According to r²SCAN, an O vacancy with 2 N in place of 2 O beside it near the interface of orthorhombic Hf0.5Zr0.5O2(100) on amorphous Al2O3 (d_int = 0.7 Å (in a-Al2O3, from interface #1)) (remark: one site in one model; the same calculation in HSE06 missed its lab check) has a CTL (+2/0) relative to the o-Hf0.5Zr0.5O2 VBM of 1.67 eV.

According to r²SCAN, a near-interface V_O–H defect in the o-Hf0.5Zr0.5O2(100)/a-SiO2 stack (within orthorhombic-phase Hf0.5Zr0.5O2 at a distance of 5.9 Å from interface 1) (remark: one site in one model; a metastable level in HSE06; the same calculation in HSE06 missed its lab check) has a CTL (+1/0) relative to the o-Hf0.5Zr0.5O2 VBM of 4.05 eV and a CTL (0/-1) relative to the o-Hf0.5Zr0.5O2 VBM of 4.05 eV.